{"formula": "SnZnO2", "sg": "P3m1", "xc": "SevenNet-0 (machine-learned potential)", "lowest optical phonon frequency at Γ (imaginary shown as negative) [1/cm]": 52.26}
{"formula": "tetragonal Al₂NP", "sg": "No. 115", "xc": "r²SCAN", "lowest optical phonon frequency at Γ (imaginary shown as negative) [1/cm]": 130.3}
{"formula": "orthorhombic B₂NP", "sg": "No. 35", "xc": "PBE+D3(BJ)", "lowest optical phonon frequency at Γ (imaginary shown as negative) [1/cm]": 65.86}
{"formula": "zinc blende AlAs", "sg": "No. 216", "case": "(001) biaxial strain, ε = +1%", "xc": "CHGNet 0.3.0 (machine-learned potential)", "lowest optical phonon frequency at Γ (imaginary shown as negative) [1/cm]": 100.9}
{"formula": "orthorhombic ordered Sn₀.₅Ge₀.₅O₂", "sg": "No. 65", "case": "under biaxial strain of +2% in the (001) plane, other dimensions fixed", "xc": "PBE", "remark": "doubtful", "lowest optical phonon frequency at Γ (imaginary shown as negative) [1/cm]": 132.7}
{"formula": "tetragonal PbTiO₂Se", "sg": "No. 123", "xc": "vdW-DF-cx", "lowest optical phonon frequency at Γ (imaginary shown as negative) [1/cm]": -379.6}
{"formula": "In₂Te₃", "case": "isolated sheet", "xc": "PET-OMat-S (machine-learned potential)", "lowest optical phonon frequency at Γ (imaginary shown as negative) [1/cm]": -56.74}
{"formula": "MgZn2O3", "sg": "P-3m1", "case": "at 3 GPa", "xc": "PBE+D4", "lowest optical phonon frequency at Γ (imaginary shown as negative) [1/cm]": 119.2, "average high-frequency dielectric constant": 4.459}